Computed values

DFT (r2SCAN) run on cubic Yb2O3 finished: elastic modulus c11 = 234 GPa, elastic modulus c12 = 116 GPa, elastic modulus c44 = 76.6 GPa
r2SCAN+rVV10 run on Ba3IrPt [R-3m] finished: elastic modulus c11 = 54.6 GPa, elastic modulus c12 = 30.7 GPa, elastic modulus c13 = 6.5 GPa, elastic modulus c33 = 22.4 GPa, elastic modulus c44 = 1.8 GPa, elastic modulus c14 = 1.3 GPa
DFT (r2SCAN) run on Y3Zn4Ga2 [C2/m] finished: elastic modulus c11 = 154 GPa, elastic modulus c12 = 46.5 GPa, elastic modulus c13 = 31.9 GPa, elastic modulus c22 = 174 GPa, elastic modulus c23 = 46.2 GPa, elastic modulus c33 = 150 GPa
r2SCAN+rVV10 run on TaTe3 [Cmcm] finished: elastic modulus c11 = 114 GPa, elastic modulus c12 = 9.8 GPa, elastic modulus c13 = 25.4 GPa, elastic modulus c22 = 51.6 GPa, elastic modulus c23 = 19.3 GPa, elastic modulus c33 = 142 GPa
DFT (r2SCAN) run on Cd4BeS5 [I-4] finished: elastic modulus c11 = 90.8 GPa, elastic modulus c12 = 49.7 GPa, elastic modulus c13 = 57.2 GPa, elastic modulus c33 = 87.0 GPa, elastic modulus c44 = 32.3 GPa, elastic modulus c66 = 25.8 GPa
DFT (r2SCAN) run on Mg5In [Cmmm] finished: elastic modulus c11 = 70.3 GPa, elastic modulus c12 = 34.5 GPa, elastic modulus c13 = 24.7 GPa, elastic modulus c22 = 63.2 GPa, elastic modulus c23 = 29.6 GPa, elastic modulus c33 = 73.4 GPa
DFT (r2SCAN) run on CaRh4As3 [P4/mmm] finished: elastic modulus c11 = 229 GPa, elastic modulus c12 = 107 GPa, elastic modulus c13 = 93.7 GPa, elastic modulus c33 = 166 GPa, elastic modulus c44 = 54.1 GPa, elastic modulus c66 = 93.1 GPa
DFT (r2SCAN) run on Er5Ni2Te2 [Cmcm] finished: elastic modulus c11 = 107 GPa, elastic modulus c12 = 44.8 GPa, elastic modulus c13 = 32.9 GPa, elastic modulus c22 = 98.6 GPa, elastic modulus c23 = 47.9 GPa, elastic modulus c33 = 125 GPa
DFT (r2SCAN) run on CaLaZn10 [Pmmm] finished: elastic modulus c44 = 32.5 GPa, elastic modulus c55 = 54.4 GPa, elastic modulus c66 = 57.2 GPa
DFT (r2SCAN) run on CuPd2O5 [C2/c] finished: elastic modulus c11 = 319 GPa, elastic modulus c12 = 166 GPa, elastic modulus c13 = 126 GPa, elastic modulus c22 = 327 GPa, elastic modulus c23 = 124 GPa, elastic modulus c33 = 265 GPa
r2SCAN+rVV10 run on C10H12N2O4S [P-1] finished: elastic modulus c24 = -1.2 GPa, elastic modulus c25 = -1.4 GPa, elastic modulus c26 = 2.2 GPa, elastic modulus c34 = -0.2 GPa, elastic modulus c35 = -14.3 GPa, elastic modulus c36 = 2.4 GPa
DFT (r2SCAN) run on ScHfTi2N4 [P2/m] finished: elastic modulus c46 = 19.7 GPa
DFT (r2SCAN) run on SrMg2Zn2Sn2 [R-3m] finished: elastic modulus c11 = 78.4 GPa, elastic modulus c12 = 35.0 GPa, elastic modulus c13 = 22.5 GPa, elastic modulus c33 = 76.9 GPa, elastic modulus c44 = 29.8 GPa, elastic modulus c14 = 13.2 GPa
DFT (r2SCAN) run on Ca3Rh3Zn [Cmcm] finished: elastic modulus c11 = 112 GPa, elastic modulus c12 = 43.5 GPa, elastic modulus c13 = 50.8 GPa, elastic modulus c22 = 100 GPa, elastic modulus c23 = 60.7 GPa, elastic modulus c33 = 113 GPa
DFT (r2SCAN) run on Ti3PtGa2 [P4/mmm] finished: elastic modulus c11 = 285 GPa, elastic modulus c12 = 55.0 GPa, elastic modulus c13 = 104 GPa, elastic modulus c33 = 218 GPa, elastic modulus c44 = 113 GPa, elastic modulus c66 = 56.7 GPa
DFT (r2SCAN) run on RhZn6 [Cmmm] finished: elastic modulus c44 = 54.4 GPa, elastic modulus c55 = 65.2 GPa, elastic modulus c66 = 79.9 GPa
DFT (r2SCAN) run on CaBi6O4(PO4)4 [P-1] finished: elastic modulus c45 = 9.2 GPa, elastic modulus c46 = 3.1 GPa, elastic modulus c56 = 6.8 GPa
DFT (r2SCAN) run on Sc4PtCu2Al [R-3m] finished: elastic modulus c11 = 163 GPa, elastic modulus c12 = 81.7 GPa, elastic modulus c13 = 62.6 GPa, elastic modulus c33 = 178 GPa, elastic modulus c44 = 43.1 GPa, elastic modulus c14 = -13.7 GPa
DFT (r2SCAN) run on Mn2Pd5Cu [I4/mmm] finished: elastic modulus c11 = 251 GPa, elastic modulus c12 = 83.8 GPa, elastic modulus c13 = 145 GPa, elastic modulus c33 = 204 GPa, elastic modulus c44 = 93.6 GPa, elastic modulus c66 = 45.2 GPa
r2SCAN+rVV10 run on FeMo2Te4 [P1] finished: elastic modulus c24 = 5.2 GPa, elastic modulus c25 = 0.9 GPa, elastic modulus c26 = -8.8 GPa, elastic modulus c34 = -8.0 GPa, elastic modulus c35 = 0.2 GPa, elastic modulus c36 = 3.4 GPa
DFT (r2SCAN) run on Zr2TiNi4As4 [Pm] finished: elastic modulus c11 = 224 GPa, elastic modulus c12 = 99.5 GPa, elastic modulus c13 = 93.8 GPa, elastic modulus c22 = 231 GPa, elastic modulus c23 = 106 GPa, elastic modulus c33 = 267 GPa
r2SCAN+rVV10 run on AgMgInSe3 [Cm] finished: elastic modulus c46 = -5.1 GPa
DFT (r2SCAN) run on ScTaCo2Sb2 [Pmn21] finished: elastic modulus c11 = 262 GPa, elastic modulus c12 = 102 GPa, elastic modulus c13 = 77.1 GPa, elastic modulus c22 = 254 GPa, elastic modulus c23 = 76.4 GPa, elastic modulus c33 = 286 GPa
DFT (r2SCAN) run on SrRhIrAs2 [I-4m2] finished: elastic modulus c11 = 190 GPa, elastic modulus c12 = 85.9 GPa, elastic modulus c13 = 59.9 GPa, elastic modulus c33 = 103 GPa, elastic modulus c44 = 15.9 GPa, elastic modulus c66 = 86.3 GPa
r2SCAN+rVV10 run on Rb3NbS4 [Pnma] finished: elastic modulus c11 = 37.7 GPa, elastic modulus c12 = 16.0 GPa, elastic modulus c13 = 11.2 GPa, elastic modulus c22 = 27.5 GPa, elastic modulus c23 = 14.2 GPa, elastic modulus c33 = 32.3 GPa
DFT (r2SCAN) run on La2Mg3Ni2Zn [Cm] finished: elastic modulus c46 = -2.8 GPa
r2SCAN+rVV10 run on Ca5YTe6 [C2/m] finished: elastic modulus c11 = 82.1 GPa, elastic modulus c12 = 22.7 GPa, elastic modulus c13 = 31.7 GPa, elastic modulus c22 = 82.7 GPa, elastic modulus c23 = 31.9 GPa, elastic modulus c33 = 73.1 GPa
DFT (r2SCAN) run on PdAl6Ge2 [P-62m] finished: elastic modulus c11 = 120 GPa, elastic modulus c12 = 106 GPa, elastic modulus c13 = 62.5 GPa, elastic modulus c33 = 112 GPa, elastic modulus c44 = 33.6 GPa
DFT (r2SCAN) run on Y2Pd3Si2 [C2/m] finished: elastic modulus c11 = 194 GPa, elastic modulus c12 = 104 GPa, elastic modulus c13 = 52.4 GPa, elastic modulus c22 = 176 GPa, elastic modulus c23 = 102 GPa, elastic modulus c33 = 229 GPa
DFT (r2SCAN) run on SrMo6Se4S4 [P1] finished: elastic modulus c45 = 11.5 GPa, elastic modulus c46 = -8.8 GPa, elastic modulus c56 = -7.3 GPa
DFT (r2SCAN) run on MnCrVSe4 [Cm] finished: elastic modulus c44 = 32.0 GPa, elastic modulus c55 = 34.3 GPa, elastic modulus c66 = 35.2 GPa, elastic modulus c15 = -2.6 GPa, elastic modulus c25 = 2.9 GPa, elastic modulus c35 = 5.8 GPa
DFT (r2SCAN) run on GdPS [Pnma] finished: elastic modulus c11 = 177 GPa, elastic modulus c12 = 18.0 GPa, elastic modulus c13 = 47.8 GPa, elastic modulus c22 = 203 GPa, elastic modulus c23 = 38.8 GPa, elastic modulus c33 = 154 GPa